Mg2HgZnSe4 (space group I-42m, tetragonal) by PBEsol => bulk modulus B 52 GPa
Zr3Ni4Bi2Sb2 (space group I-42m, tetragonal) by SevenNet-0 (machine-learned potential) => bulk modulus B 107 GPa
Zr3PtPd2Zn3 (space group P-62m, hexagonal) by PET-OMat-S (machine-learned potential) => bulk modulus B 127 GPa
Cs4KH5 (space group R-3m, rhombohedral) by PBEsol => bulk modulus B 11 GPa
barium diselenite (space group C2/c, monoclinic) by SevenNet-l3i5+D3(BJ) (machine-learned potential) => bulk modulus B 25 GPa
Ir4Co6NiPtAl4 (space group Fmmm) by PBEsol => bulk modulus B 221 GPa
Al4AsP3 (space group Pm-3m, cubic) by SevenNet-0 (machine-learned potential) => bulk modulus B 113 GPa
BaNi3Ga2 (space group P-1, triclinic) by SevenNet-l3i5 (machine-learned potential) (remark: doubtful) => bulk modulus B 46 GPa
La2PtCuGe4 (space group Amm2, orthorhombic) by PET-MAD-S 1.6 (machine-learned potential) => bulk modulus B 80 GPa
HfTiCoIn (space group P4mm, tetragonal) by PBEsol => bulk modulus B 126 GPa
Hf2SnSiO8 (space group Imm2, orthorhombic) by r2SCAN => bulk modulus B 232 GPa
MgTi2Pt2 (space group P4/mbm, tetragonal) by MACE-MPA-0 (machine-learned potential) => bulk modulus B 141 GPa